formula; space group; case; method; result
Ba₃B₂N₄; P2₁2₁2₁, #19; -; r²SCAN; calculated smallest valence-to-conduction band separation at the same k-point 3.04 eV
Y₃ONS₂; C2/m, #12; -; r²SCAN; atomic volume 19.4 Å3/atom
V₂MnK₂O₇; P4̄2₁m, #113; -; r2SCAN+U; formation enthalpy -2.39 eV/atom
α-W₂ZrO₈; -; electrons; HSE06 + spin-orbit coupling; "300 K Seebeck coefficient when doped to 1e+18 carriers per cubic centimeter -730 uV/K; 300 K Seebeck coefficient when doped to 1e+19 carriers per cubic centimeter -531 uV/K; 300 K Seebeck coefficient when doped to 1e+20 carriers per cubic centimeter -333 uV/K; 300 K Seebeck coefficient when doped to 1e+21 carriers per cubic centimeter -130 uV/K"